MgSiO₃ (amorphous), reaction Mg-O + HCl → Mg-Cl + H-O of one molecule with one Mg-O bond, at one 3.71 Å bond picked for a low transition state, with the attacked Mg bonded to 5 O, and the leaving O to 2 Si and 1 Mg at angles of 66°, 116° and 143° to the bond, in the product / r2SCAN+rVV10 (remark: a learned potential made the glass; other bonds change too; the molecule falls apart with no barrier; the attacked bond doesn't fully break) / Mg–O distance for the scissile bond (attacked to departing atom): 3.12 Å / Mg(attacked)–Cl(molecule) distance: 2.57 Å / distance of the transferred hydrogen atom from the molecule's chlorine atom: 3.45 Å / distance between the leaving O and the transferred H: 1.09 Å